DFT results

formula & symmetry & case & method & remark & result \\
\hline
Ca$_2$AuO$_2$Br & #166 & - & LDA & doubtful & hole effective mass m$_h$* harmonically averaged over directions 7.097 m₀ \\
Cu$_2$InAlTe$_4$ (copper indium aluminum telluride) & #82 & (100) face, slab thickness = 6.1 Å & r2SCAN+D4 & - & surface energy 0.65 J m-2 \\
MgY4Zn2Al & R-3m & - & r²SCAN & - & cell length a 5.144 Å; c lattice constant 25.28 Å \\
Ta2NbO6 & P42/mnm & neutral Nb vacancy, 36-atom cell & GGA-PBEsol & - & density of states within about 0.4 eV of the Fermi energy 0.221 states/eV per atom \\
Fe$_6$BSi$_2$ & #189 & - & MGGAC & - & density of states within about 0.4 eV of the Fermi energy 0.412 states/eV per atom; spin polarisation near the Fermi level -57.04 %; maximum atom-resolved spin moment 2.498 μB \\
5H-CaAlSi & - & Ge-for-Si substitution ($\mathrm{Ge_{Si}}$) (site 3 of 3), sublattice concentration 1/20 & HSE & - & density of states within about 0.4 eV of the Fermi energy 0.259 states/eV per atom \\
Cs$_2$I$_6$Th (10$\bar{1}$0) surface & P$\bar{3}$m1 & film thickness 14.5 Å & HSE & - & calculated direct band gap 4.161 eV \\
BaMnFeP$_2$ (barium manganese iron phosphide) & #119 & - & LDA & doubtful & density of states within about 0.2 eV of the Fermi energy 0.698 states/eV per atom; spin polarisation near the Fermi level 2.93 %; maximum atom-resolved spin moment 2.617 μB \\